Calculations on CaNiSi3 (I4mm) with r²SCAN yield an interband contribution to ε_2 at 3 eV of 19 and an interband contribution to ε_2 at 5 eV of 9.5.
Calculations on AlZrSbO6 (P4_2nm) with HSE06 yield a computed energy gap of 4.4 eV.